Computed values

Ni3O4 [Cmmm], (201) surface, ending in O over Ni3O2
functional: r²SCAN+U
vertical relaxation of surface oxygen (negative towards the centre of the slab): 0.02 angstrom

thallium bismuth disulfide [R3̄m], point defect Pb_Bi
functional: r²SCAN+rVV10 with HSE06 band edges
acceptor ionization energy (−/0): 0.00 eV
charge-state transition level (−/0) under the CBM: 0.83 eV

bixbyite diindium trioxide, Mo_In–Ga_In
functional: r²SCAN
pair binding energy (positive if bound) for Ga_In⁰ + Mo_In³⁺ → (Ga_In–Mo_In)³⁺: 0.20 eV
pair binding energy (positive if bound) for Ga_In⁰ + Mo_In²⁺ → (Ga_In–Mo_In)²⁺: 0.14 eV
pair binding energy (positive if bound) for Ga_In⁰ + Mo_In⁺ → (Ga_In–Mo_In)⁺: 0.00 eV

wurtzite GaN [P63mc], Li on Ga's site next to Mn on Ga's site
functional: HSE
charge-state transition level (3−/2−) referenced to the VBM: 2.92 eV
charge-state transition level (3−/2−) under the CBM: 0.28 eV

(0 0 1) YTe₂ surface [P4/nmm], terminated by Te over Y
functional: r²SCAN+rVV10
E_surf: 0.58 J/m2

AgCu2SbS4 [I-42m], Ag on Cu's site, in the growth that favours it most
functional: r²SCAN with HSE06 band edges
formation energy E_f of the defect with charge 0 for a Fermi level at the top of the valence band: 0.05 eV

(1 1 0) L12 ThIn₃ surface, terminated by a half layer of In over ThIn
functional: r²SCAN
E_surf: 1.02 J/m2

(2 1 0) SnGeO₃ surface [P2₁/c], terminated by 2 O over Sn₂Ge₂
functional: r²SCAN+rVV10
E_surf: 0.24 J/m2

α-aluminum(III) oxide, point defect Ge_Al
functional: r²SCAN
metastable charge-state transition level (0/+) referenced to the VBM: 5.10 eV
metastable acceptor ionization energy (−/0): 4.53 eV
metastable charge-state transition level (2−/−) referenced to the VBM: 6.99 eV

SrZnO2 [Pnma], (102) surface, ending in SrO over Sr
functional: r²SCAN
vertical relaxation of surface strontium (negative towards the centre of the slab): -0.24 angstrom
vertical relaxation of surface oxygen (negative towards the centre of the slab): -0.12 angstrom

BaPt₂S₃ [P4₁2₁2], point defect N_S, 4a site at x = 0.74, y = 0.74, z = 0, growth conditions giving the lowest defect formation energy
functional: r²SCAN with HSE06 band edges
formation energy E_f of the defect with charge -1 for a Fermi level at the top of the valence band: 3.47 eV

(1 2 1) orthorhombic-I zirconium(IV) oxide surface, terminated by O over 4 O, from the bulk band edges
functional: r²SCAN
conduction band minimum below the vacuum level: 3.11 eV
measured: ZrO2 (phase not stated): electron affinity = 2.07 eV